Calculated properties

intermetallic Fe₁₅Ni [Pm-3m] by r2SCAN meta-GGA => unscreened plasma energy of free electrons 6.12 eV, lowest plasmon 7.08 eV, plasmonic quality −ε1/ε2 at 633 nm 0.11, sunlight absorbed by an opaque piece 38 %, daylight through a 10 nm film 24 %, mean interband ε2 from 800 to 2500 nm 22
intermetallic Hf₂Rh₂Ag [P4/mbm] by r2SCAN meta-GGA => unscreened plasma energy of free electrons 3.73 eV, least unscreened plasma energy over polarisations 3.18 eV, lowest plasmon 12.20 eV, sunlight absorbed by an opaque piece 44 %, daylight through a 10 nm film 30 %, width of hyperbolic range 0.00 eV